formula  system  theory  remark  passivation reaction energy (negative if exothermic) exchanging atoms with double hcp La and hcp Hf (Fermi level at mid-gap of amorphous In2O3) [eV]
La-decorated O vacancy (2 adjacent Hf replaced with 2 La) in the vicinity of the a-HfO₂-on-a-In₂O₃ interface  at a depth of 0.0 Å in amorphous HfO₂ from interface 1  HISS  one site in one model; a lower structure may be missing; the defect moves or rebonds away from this site; a hybrid's energy for a metal is a doubtful reference; not checked against measurements  3.64